| compound | case | functional | remark | optical dielectric constant along the a axis | high-frequency dielectric constant along b | ε_∞ along c |
|---|---|---|---|---|---|---|
| (110) superlattice composed of the perovskites SrTiO3 and CaHfO3 | 1 and 1 cation planes in turn, stress-free, space group Ccc2, pseudocubic axes a ≤ b | PBEsol on r2SCAN+rVV10 geometries | this method missed its lab check | 5.00 | 5.00 | 4.74 |